According to r²SCAN with semicore states, an O atom (bonded to 2 Ga and 1 Zn at 1.82 to 2.07 Å) in low-density non-crystalline InGaZnO4 (mass density 5.24 g/cm³) (sample 2, generated by quenching, no defect introduced) (remark: such values missed their lab check; a learned potential made the glass; the sign means little, as η is near 1) has a NQCC C_Q for ¹⁷O of -4.71 MHz.